Calculated properties

a stack of two identically oriented WS2 monolayers gliding from the AbA BcB to the AbA CaC arrangement (εxx = εyy = +1%, atomic planes listed from the bottom, A/B/C for anions and a/b/c for cations) was studied in r2SCAN+rVV10 (remark: this method missed its lab check), where its shear soliton width (Frenkel-Kontorova model) equals 4.36 nm.
Within LDA, parallel two-layer InSe with the top layer sliding from BccB to CaaC over an AbbA bottom layer (εxx = εyy = -2%, atomic planes listed from the bottom, A/B/C for anions and a/b/c for cations) (remark: the same calculation in r2SCAN+rVV10 missed its lab check) is found to have a shear soliton width (Frenkel-Kontorova model) of 3.54 nm.
an α-In2Se3 bilayer with outward-facing fourfold-coordinated sides along the AbBcA BaCcB → AbBcA CbAaC sliding path (εxx = εyy = +4%, atomic planes listed from the bottom, A/B/C for anions and a/b/c for cations) was studied in LDA (remark: the same calculation in r2SCAN+rVV10 missed its lab check; rough, as the gap is nearly or fully closed), where its shear soliton width (Frenkel-Kontorova model) equals 2.62 nm.
a parallel bilayer of BN sliding from Ab Bc to Ab Ca stacking (under a vertical pressure of 4 GPa, sites lettered from the bottom, anions in capitals) was studied in rev-vdW-DF2 (remark: the same calculation in r2SCAN+rVV10 missed its lab check; sensitive to the choice of valence shells), where its shear soliton width (Frenkel-Kontorova model) equals 4.74 nm.
a stack of two identically oriented WSe2 monolayers gliding from the AbA BcB to the AbA CaC arrangement (site order: bottom to top, uppercase = anion) was studied in optB86b-vdW (remark: the same calculation in r2SCAN+rVV10 missed its lab check; sensitive to the choice of valence shells), where its shear soliton width (Frenkel-Kontorova model) equals 4.16 nm.
Within r2SCAN+rVV10, an antiparallel bilayer of SnSe2 sliding from AbC AcB to AbC BaC stacking (under a vertical pressure of 1 GPa, sites lettered from the bottom, anions in capitals) (remark: this method missed its lab check) is found to have a shear soliton width (Frenkel-Kontorova model) of 2.88 nm.
a parallel bilayer of H-MoTe2 sliding from AbA BcB to AbA CaC stacking (under a vertical pressure of 8 GPa, sites lettered from the bottom, anions in capitals) was studied in optB86b-vdW (remark: the same calculation in r2SCAN+rVV10 missed its lab check; sensitive to the choice of valence shells), where its shear soliton width (Frenkel-Kontorova model) equals 1.60 nm.